We ran r2SCAN shifted to the HSE06 gap with spin–orbit coupling on Cs4AtCl3 in Cmmm, #65 and found that its direct absorption onset at α = 1 μm⁻¹ is 4.24 eV, its calculated absorption onset energy minus bandgap is 0.20 eV, its direct absorption onset at α = 10 μm⁻¹ is 5.04 eV, its α_dir(589 nm) is 0.00 per μm and its ideal PCE at 0.5 μm absorber thickness (direct transitions only) is 0.0 %.
We ran r2SCAN+rVV10 shifted to the HSE06 gap on BN2S2OF7 in P2_1/m, #11 and found that its direct absorption onset at α = 1 μm⁻¹ is 7.74 eV, its calculated absorption onset energy minus bandgap is 0.22 eV, its direct absorption onset at α = 10 μm⁻¹ is 8.04 eV, its α_dir(589 nm) is 0.00 per μm and its ideal PCE at 0.5 μm absorber thickness (direct transitions only) is 0.0 %.
When Pt2CuNa2O6 in C2/m, #12 is calculated with r2SCAN shifted to the HSE06 gap, the direct absorption onset at α = 1 μm⁻¹ is 4.04 eV, the calculated absorption onset energy minus bandgap is 0.61 eV, the direct absorption onset at α = 10 μm⁻¹ is 4.33 eV, the α_dir(589 nm) is 0.00 per μm and the ideal PCE at 0.5 μm absorber thickness (direct transitions only) is 0.2 %.
We ran r2SCAN shifted to the HSE06 gap on VK2O2F3 in Pnma, #62 and found that its direct absorption onset at α = 1 μm⁻¹ is 5.10 eV, its calculated absorption onset energy minus bandgap is 0.30 eV, its direct absorption onset at α = 10 μm⁻¹ is 5.14 eV, its α_dir(589 nm) is 0.00 per μm and its ideal PCE at 0.5 μm absorber thickness (direct transitions only) is 0.0 %.
When MnRb2P2S6 in P2_1/c, #14 is calculated with r2SCAN+rVV10 shifted to the HSE06 gap, the direct absorption onset at α = 1 μm⁻¹ is 3.64 eV, the calculated absorption onset energy minus bandgap is 0.20 eV, the direct absorption onset at α = 10 μm⁻¹ is 4.02 eV, the α_dir(589 nm) is 0.00 per μm and the ideal PCE at 0.5 μm absorber thickness (direct transitions only) is 0.9 %.
When Cs2SrC2O6 in R-3m, #166 is calculated with r2SCAN shifted to the HSE06 gap, the direct absorption onset at α = 1 μm⁻¹ is 7.06 eV, the calculated absorption onset energy minus bandgap is 0.93 eV, the direct absorption onset at α = 10 μm⁻¹ is 7.73 eV, the α_dir(589 nm) is 0.00 per μm and the ideal PCE at 0.5 μm absorber thickness (direct transitions only) is 0.0 %.
When RbCsAt2O6 in Pm, #6 is calculated with r2SCAN shifted to the HSE06 gap, the direct absorption onset at α = 1 μm⁻¹ is 2.87 eV, the calculated absorption onset energy minus bandgap is 0.07 eV, the direct absorption onset at α = 10 μm⁻¹ is 3.54 eV, the α_dir(589 nm) is 0.00 per μm and the ideal PCE at 0.5 μm absorber thickness (direct transitions only) is 6.1 %.
When C15H22O in P21 is calculated with r2SCAN+rVV10 shifted to the HSE06 gap, the direct absorption onset at α = 1 μm⁻¹ is 4.75 eV, the calculated absorption onset energy minus bandgap is 0.09 eV, the direct absorption onset at α = 10 μm⁻¹ is 5.27 eV, the α_dir(589 nm) is 0.00 per μm and the ideal PCE at 0.5 μm absorber thickness (direct transitions only) is 0.0 %.
When CsBiGeCl6 in P312 is calculated with r2SCAN shifted to the HSE06 gap with spin–orbit coupling, the direct absorption onset at α = 1 μm⁻¹ is 3.26 eV, the calculated absorption onset energy minus bandgap is 0.06 eV, the direct absorption onset at α = 10 μm⁻¹ is 3.87 eV, the α_dir(589 nm) is 0.00 per μm and the ideal PCE at 0.5 μm absorber thickness (direct transitions only) is 1.6 %.
When CaSr3Se4 in Cmmm, #65 is calculated with r2SCAN+rVV10 shifted to the HSE06 gap, the direct absorption onset at α = 1 μm⁻¹ is 3.66 eV, the calculated absorption onset energy minus bandgap is 0.64 eV, the direct absorption onset at α = 10 μm⁻¹ is 3.83 eV, the α_dir(589 nm) is 0.00 per μm and the ideal PCE at 0.5 μm absorber thickness (direct transitions only) is 0.7 %.
When Pm2ScRhO6 in P21/c is calculated with r2SCAN shifted to the HSE06 gap (remark: 4f levels left out), the direct absorption onset at α = 1 μm⁻¹ is 3.83 eV, the calculated absorption onset energy minus bandgap is 0.21 eV, the direct absorption onset at α = 10 μm⁻¹ is 4.34 eV, the α_dir(589 nm) is 0.00 per μm and the ideal PCE at 0.5 μm absorber thickness (direct transitions only) is 0.2 %.
When Pb2Cl3F in C2/m, #12 is calculated with r2SCAN shifted to the HSE06 gap with spin–orbit coupling, the direct absorption onset at α = 1 μm⁻¹ is 3.96 eV, the calculated absorption onset energy minus bandgap is 0.21 eV, the direct absorption onset at α = 10 μm⁻¹ is 4.31 eV, the α_dir(589 nm) is 0.00 per μm and the ideal PCE at 0.5 μm absorber thickness (direct transitions only) is 0.1 %.
We ran r2SCAN+rVV10 shifted to the HSE06 gap on C7H4N2O2S2 in P2_1/c, #14 and found that its direct absorption onset at α = 1 μm⁻¹ is 3.00 eV, its calculated absorption onset energy minus bandgap is 0.05 eV, its direct absorption onset at α = 10 μm⁻¹ is 3.00 eV, its α_dir(589 nm) is 0.00 per μm and its ideal PCE at 0.5 μm absorber thickness (direct transitions only) is 4.5 %.
We ran r2SCAN shifted to the HSE06 gap on KZn2BO3Br2 in R32, #155 and found that its direct absorption onset at α = 1 μm⁻¹ is 5.43 eV, its calculated absorption onset energy minus bandgap is 0.02 eV, its direct absorption onset at α = 10 μm⁻¹ is 6.14 eV, its α_dir(589 nm) is 0.00 per μm and its ideal PCE at 0.5 μm absorber thickness (direct transitions only) is 0.0 %.
We ran r2SCAN+rVV10 shifted to the HSE06 gap on SnCaCl4 in C2/m, #12 and found that its direct absorption onset at α = 1 μm⁻¹ is 3.98 eV, its calculated absorption onset energy minus bandgap is 0.16 eV, its direct absorption onset at α = 10 μm⁻¹ is 4.56 eV, its α_dir(589 nm) is 0.00 per μm and its ideal PCE at 0.5 μm absorber thickness (direct transitions only) is 0.0 %.
When GaPbLiF6 in P312, #149 is calculated with r2SCAN shifted to the HSE06 gap, the direct absorption onset at α = 1 μm⁻¹ is 6.69 eV, the calculated absorption onset energy minus bandgap is 0.23 eV, the direct absorption onset at α = 10 μm⁻¹ is 6.76 eV, the α_dir(589 nm) is 0.00 per μm and the ideal PCE at 0.5 μm absorber thickness (direct transitions only) is 0.0 %.